Calculated properties

## In3AlN3As in P3m1, S substituting for As, 1 in 4
PBEsol results
near-Fermi-level density of states (DOS, window half-width ≈ 0.4 eV): 0.056 states/eV per atom

## α-MoB2 in P6/mmm, hexagonal, substitutional N on the B site, x_N = 12.5%
r²SCAN+rVV10 results
near-Fermi-level density of states (DOS, window half-width ≈ 0.4 eV): 0.320 states/eV per atom

## ordered In0.75Ga0.25 in Pm-3m, cubic
mBEEF results
near-Fermi-level density of states (DOS, window half-width ≈ 0.4 eV): 0.445 states/eV per atom

## Ta2Nb4As3P3 in Cm, V substituting for Nb (site 1 of 4), 1 in 12
HISS results
near-Fermi-level density of states (DOS, window half-width ≈ 0.4 eV): 0.158 states/eV per atom

## Mg-La-Al compound MgLa2Al in P4/mmm, tetragonal, neutral Mg on the Al site, 32-atom simulation cell
r²SCAN+SOC results
near-Fermi-level density of states (DOS, window half-width ≈ 0.4 eV): 0.786 states/eV per atom

## iridium palladium arsenide (IrPd3As8) in R-3, rhombohedral, substitutional P on the As site (next to 1 As and 3 Pd), 1 out of 16
PBEsol results
near-Fermi-level density of states (DOS, window half-width ≈ 0.4 eV): 0.314 states/eV per atom

## NbMoS2Se2, substitutional P on the S site (next to 1 Mo and 2 Nb) in a sheet, 1 out of 12
HSE06 results
near-Fermi-level density of states (DOS, window half-width ≈ 0.4 eV): 0.297 states/eV per atom

## ordered Sn0.4Si0.1Ge0.5 in Cm, monoclinic, neutral Si on the Sn site (site 2 of 4), 30-atom simulation cell
HSE12 results
near-Fermi-level density of states (DOS, window half-width ≈ 0.4 eV): 0.022 states/eV per atom

## PtNi3GeSi3 in R3, rhombohedral, neutral Si monovacancy, 32-atom simulation cell
vdW-DF-cx results
near-Fermi-level density of states (DOS, window half-width ≈ 0.4 eV): 0.385 states/eV per atom

## calcium iridium germanide (Ca3Ir2Ge4) in C2/m, monoclinic, substitutional Mn on the Ir site, 1 out of 8
PBEsol results
near-Fermi-level density of states (DOS, window half-width ≈ 0.4 eV): 0.464 states/eV per atom
electron spin polarization in an energy window around EF: -7.11 %
net spin magnetic moment per cell: 2.054 μB
maximum spin magnetic moment on a single atom: 2.242 μB

## niobium tungsten sulfide (NbWS4) in Cm, monoclinic, substitutional Ta on the Nb site (site 1 of 2), 1 out of 6
rVV10 results
near-Fermi-level density of states (DOS, window half-width ≈ 0.4 eV): 0.372 states/eV per atom

## hafnium aluminum nitride (Hf2AlN) in R-3m, rhombohedral
HSE06 results
near-Fermi-level density of states (DOS, window half-width ≈ 0.4 eV): 0.281 states/eV per atom

## potassium magnesium cobalt hydride (K2MgCoH6) in P-3, trigonal, neutral interstitial K, 30-atom simulation cell
BLYP results
near-Fermi-level density of states (DOS, window half-width ≈ 0.4 eV): 0.203 states/eV per atom
electron spin polarization in an energy window around EF: 35.89 %
net spin magnetic moment per cell: 3.675 μB
maximum spin magnetic moment on a single atom: 0.789 μB

## HfTi5C3N3 in P4mm, tetragonal
HISS results
near-Fermi-level density of states (DOS, window half-width ≈ 0.4 eV): 0.238 states/eV per atom

## calcium gold zinc antimonide (Ca3Au2Zn2Sb4) in P-3m1, trigonal, neutral Ca monovacancy (12-fold site), 44-atom simulation cell
r²SCAN results
near-Fermi-level density of states (DOS, window half-width ≈ 0.4 eV): 0.146 states/eV per atom

## Sc5Ru4Rh in P4/mmm, Zr substituting for Sc (site 2 of 3), 1 in 20
PBEsol results
near-Fermi-level density of states (DOS, window half-width ≈ 0.4 eV): 0.746 states/eV per atom